Calculated properties

r2SCAN meta-GGA gives F-43m BP containing 6.7×10²⁰ cm⁻³ of Sn_B defects (1.56% of B sites) (neutral dopants on a regular lattice, r2SCAN cell of the dopant-free crystal, SOC off) (remark: the same calculation in HSE06 missed its lab check) a calculated band gap change of the undoped host at the same electron concentration in a jellium background of -0.005 eV, a m*$_{opt}$ (undoped host + jellium, same electron concentration) of 0.376 m_0 and an unscreened Drude plasma energy with the dopants replaced by jellium at the same free-electron density of 1.57 eV.
HSE06 ΔSCF on r2SCAN geometries gives a metal with a share of the trapped electrons at an O vacancy holding one H (charge -1; with two electrons trapped on metals) in amorphous oxide with a metal composition of In:Ga:Zn = 2:3:1 (remark: not checked against measurements; a learned potential made the glass; some sites may ionize in a larger cell; some sites aren't minima in HSE06; some sites include a lasting rearrangement of the glass; most sites are probably less stable than at charge +1) a 1σ scatter in ΔE$_B$(Ga 2p) over 24 sites where the atom is Ga of 0.31 eV and a 1σ scatter in ΔE$_B$(In 3d) over 26 sites where the atom is In of 0.27 eV.
PBEsol on r2SCAN geometries gives a La atom occupying a Ni lattice site (La$_\text{Ni}$) in NiSi (nickel monosilicide) (space group #62) (remark: not checked against measurements) a heat of solution of lanthanum (references: bulk La and bulk Ni) of 4.94 eV.
HSE06 on r2SCAN geometries gives decohesion at a (10$\bar{1}$0) layer of selenium atoms substituting for nitrogen in AlN (aluminum nitride) (space group #186) (wurtzite-type, 1 Se per 4 planar primitive cells (1.62 at./nm²), electrically neutral cell, fracture through the 1.79 Å gap between atomic planes, Al and N in the outermost layer of each face) (remark: not checked against measurements; may depend on the slab's thickness) a change in relaxed cleavage energy per selenium atom (energy of segregation from the crystal to the cleaved surface, negative means embrittlement) of -5.30 eV, a relative change in relaxed work of separation with respect to the pure crystal of -29.4 % and a relaxed cleavage energy (sum over both faces) of 3.30 J m-2.
r2SCAN meta-GGA predicts that an O atom (bonded to 1 In, 1 Ga and 1 Zn; 2.49 Å from the defect) at interstitial H (charge -1; as H on metal; nearest metals In at 1.8 Å, Zn at 2.5 Å, Ga at 2.9 Å, In at 3.1 Å and Ga at 3.1 Å) in amorphous InGaZnO4 (cooled at 3 K/ps) (remark: such values missed their lab check; a learned potential made the glass; usually not the lowest form at this charge; includes a lasting rearrangement of the glass) has a C_Q(¹⁷O) of 4.69 MHz and an asymmetry η$_Q$ of the quadrupole coupling tensor of 0.40.
r2SCAN+rVV10 predicts that a short-circuited TiN(111)/Hf$_{0.5}$Zr$_{0.5}$O$_2$(001)/TiN(111) capacitor with a polar Pca2_1 film and Ti-terminated electrodes (8 cation planes thick, ordered alloy, rock-salt TiN strained to fit the film, abrupt single-domain model, polarization counted from cubic fluorite, with Zr in place of all the outermost cations at its top interface, polarized toward the top interface, planes counted from the interface that the polarization points away from) (remark: not checked against measurements) has an out-of-plane polar cation–anion displacement in cation layer 2 of 0.25 Å, an out-of-plane polar cation–anion displacement in cation layer 3 of 0.26 Å, an out-of-plane polar cation–anion displacement in cation layer 4 of 0.26 Å, an out-of-plane polar cation–anion displacement in cation layer 5 of 0.26 Å, an out-of-plane polar cation–anion displacement in cation layer 6 of 0.26 Å and an out-of-plane polar cation–anion displacement in cation layer 7 of 0.25 Å.
r2SCAN+rVV10 gives Mg_3 cluster adsorbed on Ta(110) (lowest in energy among the flat-lying isomers) a closest Mg···Mg contact within the cluster of 3.36 Å, a minimum distance to surface Ta atoms of 2.86 Å, a total Bader charge of the cluster of 3.01 e, a net spin magnetization of the cluster by Hirshfeld partitioning of 0.0 μB and an energy to detach the cluster from the support with its shape held frozen (positive if bound) of 6.61 eV.
HSE06 hybrid DFT predicts that N on O's site next to Si on Al's site in rhombohedral LaAlO3 (space group R-3c) (in its lowest form at each charge) (remark: rough, as the host's stress is far from linear; the supercell may bias an open shell's anisotropy; not checked against measurements) has a slope of defect formation energy vs. (001) biaxial tensile strain, charge state +1, Fermi level at VBM of 56 meV/%, a dE_f/dε for uniaxial stress ∥ [100] (ε > 0 in tension, q = +1, E$_F$ = E$_{VBM}$, min. over orientations) of -30 meV/% and a formation energy change per unit tensile strain under [100] uniaxial stress, highest value over orientations, q = +1, E$_F$ at the valence band maximum of 42 meV/%.
r2SCAN meta-GGA gives C on Al's site in GaAl7N8 (space group Cm) (an ordered alloy, on the 4b site with 4 N neighbours at a mean 1.89 Å) a shortest C–N separation, defect charge -2 of 1.50 Å, a C off-site displacement, q = -2 of 1.06 Å, a shortest C–N separation, defect charge -3 of 1.30 Å and a C off-site displacement, q = -3 of 1.79 Å.
r2SCAN ΔSCF on r2SCAN+rVV10 geometries gives an O atom (bonded to Mo) of intact adsorbed MoOCl4 on clean monoclinic HfO$_2$($\bar{1}$11) slab (surface coverage 0.76 nm⁻²) (remark: its lab check passed, but had no case like this; less sure, as electrons probably drifted into a level that the hole pulls down) an O 1s binding energy (referenced to the vacuum level of the adsorbate-free surface, calibrated to one measured line) of 536.79 eV, an O 1s core-level shift with respect to the substrate line of 1.30 eV and a final-state (screening) contribution to the O 1s binding energy shift from the substrate line of -0.53 eV.
PBEsol (partly with r2SCAN force constants) + T-matrix and Boltzmann transport gives interstitial Mg in AlSb (space group F-43m) (charge +2, no free-carrier scattering) (remark: the same calculation in r2SCAN missed its lab check on dopants that give free carriers; the defect's scattering is probably a little low) a 300 K lattice thermal conductivity at a defect density of 1E17 cm-3 of 40.7 W m⁻¹ K⁻¹, a lattice thermal conductivity (LTC) with 1 × 10^18 defects/cm^3 at T = 300 K of 40.5 W m⁻¹ K⁻¹, a lattice thermal conductivity (LTC) with 1 × 10^19 defects/cm^3 at T = 300 K of 38.6 W m⁻¹ K⁻¹, a κ$_{latt}$(300 K) at a defect concentration of 1×10²⁰ cm⁻³ of 28.8 W m⁻¹ K⁻¹ and a κ$_{ph}$ (T = 300 K, n$_{def}$ = 1 × 10²¹ cm⁻³) of 14.0 W m⁻¹ K⁻¹.
PBEsol ΔSCF on r2SCAN+rVV10 geometries predicts that a Zr atom (bonded to 4 N, and to O of the surface) of intact adsorbed Zr(NEtMe)4 on dried amorphous SiO2, with strained, exposed Si and 1.4 free OH per nm² (coverage 0.69 per nm²) (remark: not checked against measurements; one small patch, and a learned potential made the glass; the surface is metastable, as it has a lower form; at best metastable, as a reacted form is lower; less sure for a transition metal in a compound) has a core-level Zr 3d5/2 binding-energy shift (relative to Zr bonded to 4 N in gaseous Zr(NEtMe)4) of 0.97 eV.
CCSD(T)//ωB97X-D3(BJ) predicts that gaseous Co(MeCp)H (name: hydrido(methylcyclopentadienyl)cobalt) (remark: not checked against measurements) has an ionisation energy (vertical) of 8.23 eV, an adiabatic ionization energy (rearranged cation) of 7.35 eV, an electron affinity (vertical) of 0.93 eV, an electron affinity (adiabatic) of 1.11 eV and an anion vertical electron detachment energy (VEDE) of 1.13 eV.
PBEsol on r2SCAN geometries predicts that Pd migration by the vacancy mechanism in W (space group Pm-3n) (on W's site, paired with a vacancy of W) (remark: the same calculation in r2SCAN missed its lab check on differences between solutes) has an activation energy for diffusion including vacancy formation, thermal equilibrium vacancies of 6.68 eV and a Q at fixed vacancy concentration of 2.93 eV.
r2SCAN meta-GGA predicts that a single Ag interstitial in H-free a-SiOC containing 9% C (q = -1 e, Fermi level in mid-gap, arithmetic mean over the global-minimum sites of the cells) (remark: not checked against measurements; the glass is a bond-switching model) has an incorporation energy with respect to bulk Ag of 2.76 eV and a solution energy relative to an isolated Ag atom of -0.11 eV.
r2SCAN meta-GGA predicts that a suspended 0.78 nm diameter [10$\bar{1}$0]-oriented nanowire of Ti (titanium) (space group #194) (14 atoms per unit cell, T = 300 K, transport along the wire axis) (remark: not checked against measurements; partly reconstructed from the ideal cut; a lower magnetic state may have been missed; magnetic here, unlike the bulk, perhaps spuriously; functionals differ widely on its moments) has a ballistic conductance of 4.04 G₀, a Sharvin conductance per unit cross section G$_{Sh}$/A of 0.657 ×10¹⁵ S/m², an area-normalized ballistic conductance relative to bulk of 1.11, a fraction of bulk conductivity at the same constant scattering time of 0.960 and a percentage of ballistic conductance carried by majority-spin electrons of 38 %.